Calculated properties

Within PBEsol, Pb3ZrTi2O9 [P4mm] (+1% biaxial strain in the (001) plane) is found to have a lattice parameter a of 3.993 Å, a unit-cell parameter c of 12.39 Å, a mass density of 8.010 g/cm3, an average nearest-neighbor distance of 2.053 Å, a shortest Ti nearest-neighbour distance of 1.773 Å and a longest center-to-vertex distance in the Ti coordination polyhedron of 2.010 Å. Within PBEsol, ordered Hf<sub>0.6</sub>Ti<sub>0.4</sub>O<sub>2</sub> [No. 139] (in the Hf<sub>3</sub>Zr<sub>2</sub>O<sub>10</sub> lattice) (remark: doubtful) is found to have a hole effective mass m<sub>h</sub>* harmonically averaged over directions of 0.658 m_e.